Mg4Pt2Ag in I4/mmm by DFT (r2SCAN) (remark: the crystal is unstable) => reaction energy for release of solid Mg -0.40 eV per Mg atom